Simulation summary

In3GaO6 [R3] was studied in SevenNet-0 (machine-learned potential), where its V/N equals 12 Å³ per atom.
O6 Sr2 Te1 Zn1 [C2/m] was studied in r2SCAN+D4 (remark: doubtful), where its directionally averaged hole effective mass (harmonic mean) equals 1.164 m₀.
Au3 Rb1 Si1 [R3m] was studied in HISS, where its calculated smallest direct gap equals 0.274 eV.
Within PBEsol, Sn2OFBr [Cmme] (+3.6% shear strain between [010] and [001]) is found to have a calculated smallest direct gap of 1.661 eV.